Simulation summary

compound	symmetry	functional	remark	result	experiment
BiCaFO2	P2_1/m, #11	HSE06 hybrid DFT	-	electronic dielectric constant 3.62; n 1.90; birefringence 0.182; reflectance in the transparent region below the gap 0.097; αe 9.37 Å³ per formula unit	-
FePtSb2Zr2	I-42d, #122	r2SCAN meta-GGA	-	electronic dielectric constant 17.8; ionic dielectric constant ε_ion 10.4; n 4.22; birefringence 0.032; reflectance in the transparent region below the gap 0.380; αe 24.5 Å³ per formula unit	-
GaK2NaP2	Ibam, #72	HSE06 hybrid DFT	-	electronic dielectric constant 5.64; n 2.37; birefringence 0.348; reflectance in the transparent region below the gap 0.166; αe 21.7 Å³ per formula unit	-
AgBaS3Tb	C2/m, #12	HSE06 hybrid DFT	-	electronic dielectric constant 5.76; n 2.40; birefringence 0.028; reflectance in the transparent region below the gap 0.169; αe 21.5 Å³ per formula unit	-
Ba6Y2Fe4O15	P2/c	r2SCAN+U and HSE06	-	electronic dielectric constant 3.88; ionic dielectric constant ε_ion 14.6; n 1.97; birefringence 0.038; reflectance in the transparent region below the gap 0.106; αe 52.0 Å³ per formula unit	-
As4Ba2Fe2O11	I4/mcm, #140	r2SCAN+U and HSE06	-	electronic dielectric constant 3.65; ionic dielectric constant ε_ion 5.70; n 1.91; birefringence 0.070; reflectance in the transparent region below the gap 0.098; αe 34.3 Å³ per formula unit	-
AsBa4OSb	Cmcm, #63	HSE06 hybrid DFT	-	electronic dielectric constant 7.47; n 2.73; birefringence 0.071; reflectance in the transparent region below the gap 0.216; αe 39.2 Å³ per formula unit	-
O4TiV	Cm, #8	r2SCAN+U and HSE06	-	electronic dielectric constant 5.42; ionic dielectric constant ε_ion 21.0; n 2.33; birefringence 0.274; reflectance in the transparent region below the gap 0.159; αe 9.64 Å³ per formula unit	-
CaO6P2	P2_1/c, #14	r2SCAN meta-GGA	-	electronic dielectric constant 2.56; ionic dielectric constant ε_ion 4.14; n 1.60; birefringence 0.019; reflectance in the transparent region below the gap 0.053; αe 9.38 Å³ per formula unit	refractive index = 1.587 (β, at 589 nm, middle principal value)
O6ScV2	Cm, #8	HSE06 hybrid DFT	-	electronic dielectric constant 5.07; n 2.25; birefringence 0.258; reflectance in the transparent region below the gap 0.148; αe 13.9 Å³ per formula unit	-
Ba3In2O16P4	P2_1/c, #14	r2SCAN meta-GGA	-	electronic dielectric constant 2.94; ionic dielectric constant ε_ion 7.21; n 1.72; birefringence 0.015; reflectance in the transparent region below the gap 0.069; αe 33.2 Å³ per formula unit	-
Ca2MgMoN4	Pmn21	r2SCAN meta-GGA	-	electronic dielectric constant 4.95; ionic dielectric constant ε_ion 5.66; n 2.23; birefringence 0.069; reflectance in the transparent region below the gap 0.144; αe 16.6 Å³ per formula unit	-
CdI2-type I2Mg	-	r2SCAN and r2SCAN+rVV10	-	electronic dielectric constant 3.97; ionic dielectric constant ε_ion 3.17; n 1.99; birefringence 0.108; reflectance in the transparent region below the gap 0.110; αe 12.2 Å³ per formula unit	-
Ca2GaNbO6	C2/m, #12	r2SCAN meta-GGA	-	electronic dielectric constant 4.42; ionic dielectric constant ε_ion 29.8; n 2.10; birefringence 0.018; reflectance in the transparent region below the gap 0.126; αe 14.7 Å³ per formula unit	-
CdMgO2	Cm, #8	HSE06 hybrid DFT	-	electronic dielectric constant 3.57; n 1.89; birefringence 0.008; reflectance in the transparent region below the gap 0.095; αe 6.10 Å³ per formula unit	-
BaNiO8Ru2	C2/m, #12	HSE06 hybrid DFT	-	electronic dielectric constant 4.05; n 2.01; birefringence 0.156; reflectance in the transparent region below the gap 0.113; αe 22.3 Å³ per formula unit	-
FePO4·H2O	C2/c, #15	r2SCAN+U and HSE06	-	electronic dielectric constant 3.27; ionic dielectric constant ε_ion 6.42; n 1.81; birefringence 0.224; reflectance in the transparent region below the gap 0.083; αe 9.03 Å³ per formula unit	-
La2MoO6	P2_1/c, #14	HSE06 hybrid DFT	-	electronic dielectric constant 4.26; n 2.06; birefringence 0.074; reflectance in the transparent region below the gap 0.121; αe 16.8 Å³ per formula unit	-
O4SSn	P-1, #2	r2SCAN and r2SCAN+rVV10	-	electronic dielectric constant 3.57; ionic dielectric constant ε_ion 17.9; n 1.89; birefringence 0.085; reflectance in the transparent region below the gap 0.095; αe 9.27 Å³ per formula unit	-
Ag2RuF6	P42/mnm	r2SCAN and HSE06	has imaginary modes	electronic dielectric constant 2.82; n 1.68; birefringence 0.004; reflectance in the transparent region below the gap 0.064; αe 12.7 Å³ per formula unit; highest polar LO phonon frequency 626 cm-1	-
B2CaO6Zr	R-3, #148	r2SCAN meta-GGA	-	electronic dielectric constant 3.29; ionic dielectric constant ε_ion 8.17; n 1.81; birefringence 0.135; reflectance in the transparent region below the gap 0.084; αe 11.7 Å³ per formula unit	-
CrO6TeZn	P-31c, #163	r2SCAN and HSE06	-	electronic dielectric constant 4.79; ionic dielectric constant ε_ion 10.5; n 2.19; birefringence 0.345; reflectance in the transparent region below the gap 0.139; αe 13.0 Å³ per formula unit	-
O6SnTeZn	P321, #150	r2SCAN meta-GGA	-	electronic dielectric constant 4.02; ionic dielectric constant ε_ion 8.04; n 2.00; birefringence 0.085; reflectance in the transparent region below the gap 0.112; αe 12.4 Å³ per formula unit	-
Si	I-43m	r2SCAN meta-GGA	-	electronic dielectric constant 10.9; ionic dielectric constant ε_ion 0.07; n 3.30; birefringence 0.000; reflectance in the transparent region below the gap 0.286; αe 4.05 Å³ per formula unit	Si (Fd-3m): electronic permittivity = 11.8 (298 K); Si (diamond, Fd-3m): refractive index = 3.4 (300 K)
As3Ga4P	P-43m, #215	r2SCAN meta-GGA	-	electronic dielectric constant 10.9; ionic dielectric constant ε_ion 1.99; n 3.30; birefringence 0.000; reflectance in the transparent region below the gap 0.287; αe 32.4 Å³ per formula unit	GaAs0.75P0.25 (alloy, F-43m): refractive index = 3.52 (polycrystal, at 780 nm, 300 K, Se- or Te-doped, n~1e18 cm-3); GaP0.25As0.75 (alloy): electronic permittivity = 10.087 (single crystal, 87 K, infrared optical measurement)
Bi2MnPdO6	R3	r2SCAN+U and HSE06	-	electronic dielectric constant 10.7; ionic dielectric constant ε_ion 30.2; n 3.27; birefringence 0.108; reflectance in the transparent region below the gap 0.282; αe 23.5 Å³ per formula unit	-
SbSrZn	C2/m, #12	r2SCAN and r2SCAN+rVV10	-	electronic dielectric constant 12.7; ionic dielectric constant ε_ion 6.52; n 3.56; birefringence 0.688; reflectance in the transparent region below the gap 0.315; αe 16.6 Å³ per formula unit	-
OSrTeZn	P6_3mc, #186	r2SCAN meta-GGA	-	electronic dielectric constant 5.45; ionic dielectric constant ε_ion 5.47; n 2.33; birefringence 0.306; reflectance in the transparent region below the gap 0.160; αe 13.4 Å³ per formula unit	-
ZnSnP2O7	P-1	r2SCAN meta-GGA	-	electronic dielectric constant 3.04; ionic dielectric constant ε_ion 4.90; n 1.74; birefringence 0.060; reflectance in the transparent region below the gap 0.073; αe 14.8 Å³ per formula unit	-
Ag2F6Mn	C2/m, #12	r2SCAN+U and HSE06	has imaginary modes	electronic dielectric constant 3.20; ionic dielectric constant ε_ion 3.33; n 1.79; birefringence 0.039; reflectance in the transparent region below the gap 0.080; αe 12.3 Å³ per formula unit	-
layered perovskite K2O7SrTa2	-	r2SCAN meta-GGA	-	electronic dielectric constant 3.84; ionic dielectric constant ε_ion 39.0; n 1.96; birefringence 0.111; reflectance in the transparent region below the gap 0.105; αe 20.0 Å³ per formula unit	-
half-Heusler BiPdSc	-	r2SCAN meta-GGA	-	electronic dielectric constant 22.1; ionic dielectric constant ε_ion 3.28; n 4.70; birefringence 0.000; reflectance in the transparent region below the gap 0.421; αe 14.1 Å³ per formula unit	-